Simulation summary

atomic H adsorbed on α-cristobalite SiO2(101) with 4.9 Si-CH3 per nm² (coverage 0.61 per nm²) was studied in r2SCAN+rVV10 (remark: at best metastable, as a reacted form is lower in r2SCAN+rVV10), where its Bader charge on the adsorbate (net, positive for electron loss) equals 0.01 e, its vacuum-level change caused by the adsorbate equals 0.02 eV and its modulus of the adsorbate's Hirshfeld-projected spin magnetic moment equals 0.83 μB.

Ru(CH2CHCHCH)(CO)3 on Ru(0001) was studied in rev-vdW-DF2, where its Bader charge on the adsorbate (net) equals -1.29 e, its ΔWF on adsorption, 1.59 nm² per adsorbate equals -0.11 eV and its ω_max of the adsorbate (harmonic) equals 3110 cm-1.

Within rev-vdW-DF2, CH3C(N)NH on Co(0001) is found to have a Bader charge on the adsorbate (net) of -0.90 e, a ΔWF on adsorption, 0.85 nm² per adsorbate of -0.96 eV and an ω_max of the adsorbate (harmonic) of 3350 cm-1.

CHCHC on C/Rh(111) at an C precoverage of 4.0 atoms/nm² (1.01 nm² cell) was studied in rev-vdW-DF2 (remark: the layer rearranges into a higher form than its reference, and a lower one may exist), where its Bader charge on the adsorbate (net) equals -0.38 e, its work-function difference between the surface with and without the adsorbate equals -0.52 eV and its ω_max of the adsorbate (harmonic) equals 3030 cm-1.

RhCp adsorbed on Si-terminated MnP-type RhSi(011) (axes b < a < c) was studied in rev-vdW-DF2, where its Bader charge on the adsorbate (net) equals -0.23 e, its ΔWF on adsorption, 1.58 nm² per adsorbate equals -0.52 eV and its ω_max of the adsorbate (harmonic) equals 3160 cm-1.

Mo(cyclo[CCHCHCHCHCH]) adsorbed on Mo/N-terminated β-Mo2N(001) was studied in rev-vdW-DF2, where its Bader charge on the adsorbate (net) equals -0.24 e, its ΔWF on adsorption, 1.08 nm² per adsorbate equals -0.30 eV and its ω_max of the adsorbate (harmonic) equals 3113 cm-1.

MoBr on Mo(321) was studied in rev-vdW-DF2 (remark: some starts fell apart, so it may be short-lived), where its Bader charge on the adsorbate (net) equals -0.48 e, its ΔWF on adsorption, 1.11 nm² per adsorbate equals -0.03 eV and its ω_max of the adsorbate (harmonic) equals 220 cm-1.

Within rev-vdW-DF2, SiH2 adsorbed on Ni(111) is found to have a Bader charge on the adsorbate (net) of 0.40 e, a ΔWF on adsorption, 0.85 nm² per adsorbate of -0.32 eV and an ω_max of the adsorbate (harmonic) of 2127 cm-1.

Within rev-vdW-DF2, Mo(PF3)2 on Si-terminated Mo3Si(110) is found to have a Bader charge on the adsorbate (net) of -0.09 e, a ΔWF on adsorption, 1.35 nm² per adsorbate of 0.49 eV and an ω_max of the adsorbate (harmonic) of 825 cm-1.

HCO on Si-terminated hexagonal MoSi2(10-11) was studied in rev-vdW-DF2, where its Bader charge on the adsorbate (net) equals -1.73 e, its ΔWF on adsorption, 1.07 nm² per adsorbate equals -0.15 eV and its ω_max of the adsorbate (harmonic) equals 3011 cm-1.

Within rev-vdW-DF2, CH3C(CH2)NCCH* on Co/Si-terminated CoSi(100) is found to have a Bader charge on the adsorbate (net) of -0.92 e, a ΔWF on adsorption, 1.17 nm² per adsorbate of -0.41 eV and an ω_max of the adsorbate (harmonic) of 3095 cm-1.

Within rev-vdW-DF2, CCCC adsorbed on Al/Sc-terminated Al3Sc(111) is found to have a Bader charge on the adsorbate (net) of -3.17 e, a ΔWF on adsorption, 1.16 nm² per adsorbate of 0.24 eV and an ω_max of the adsorbate (harmonic) of 1763 cm-1.